According to r²SCAN+rVV10, C15H16N2O in Cc has an electron effective mass of 3.30 electron masses.
According to r²SCAN, Y₃CrS₆ in Pnnm has an electron effective mass of 0.49 electron masses.
According to r²SCAN, ThFeH₆ in R3̄m has an electron effective mass of 1.10 electron masses.
According to r²SCAN, Rb₂Rh₂US₆ in C2/m has an electron effective mass of 1.40 electron masses.
At the r²SCAN level, RbKCl2F8 in I-4 shows an electron effective mass of 5.70 electron masses.
According to r²SCAN, Zn3MoN4 in Pmn21 has an electron effective mass of 2.00 electron masses.
According to r²SCAN+rVV10, C10H13NaO9 in P-1 has an electron effective mass of 32.00 electron masses.
At the r²SCAN+rVV10 level, C₆H₄CsNO₃ in P2₁/c shows an electron effective mass of 6.30 electron masses.
At the r²SCAN+U level, Fe3Ge2O8 in P21/c shows an electron effective mass of 21.00 electron masses.
According to r²SCAN, Rb₃DyHo₂O₆ in C2/m has an electron effective mass of 0.58 electron masses.
At the r²SCAN+U+rVV10 level, K₂VI₄Br₂ in C2/m shows an electron effective mass of 2.70 electron masses.
At the r²SCAN+rVV10 level, CCl₃F in Pbca shows an electron effective mass of 3.50 electron masses.
At the r²SCAN+rVV10 level, Si₅H₈Cl₄ in I4̄ shows an electron effective mass of 0.60 electron masses.
At the r²SCAN+U level, BaCe₂O₄ in Pnma shows an electron effective mass of 0.81 electron masses.
At the r²SCAN+rVV10 level, Tb₄N₂Te₃ in Pnna shows an electron effective mass of 1.20 electron masses.
According to r²SCAN+rVV10, C₇H₅CaNO₅ in P2₁/c has an electron effective mass of 12.00 electron masses.
At the r²SCAN level, LiNb13O33 in C2/m shows an electron effective mass of 1.00 electron masses.
According to r²SCAN+rVV10, C₂₆H₃₈N₄O₈P₂ in P1̄ has an electron effective mass of 7.60 electron masses.
According to r²SCAN+rVV10, NaCaAs in F4̄3m has an electron effective mass of 0.62 electron masses.
At the r²SCAN+rVV10 level, CsHfSe₂F in P2₁/m shows an electron effective mass of 0.73 electron masses.
At the r²SCAN level, K₂Cr₃O₁₀ in P2₁/c shows an electron effective mass of 30.00 electron masses.
At the r²SCAN+rVV10 level, Na₂AgYBr₆ in R3 shows an electron effective mass of 0.97 electron masses.
According to r²SCAN+rVV10, Tl₂TcBr₅Cl in I4mm has an electron effective mass of 1.40 electron masses.
At the r²SCAN+U level, PbU₃O₈ in P1̄ shows an electron effective mass of 8.80 electron masses.